DFT-r2SCAN predicts that an In atom (bonded to 5 O; 3.66 Å from the defect) at interstitial H (charge +1; as a hydroxyl; nearest metals Ga at 2.4 Å, Zn at 2.5 Å, Ga at 2.7 Å, Ga at 3.4 Å and Zn at 3.5 Å) in amorphous InGaZnO4 with a low mass density of 5.24 g cm⁻³ (remark: such values missed their lab check, which had only other elements; a learned potential made the glass) has a quadrupole coupling C_Q of ¹¹⁵In of -381 MHz and a field-gradient asymmetry η of 0.62.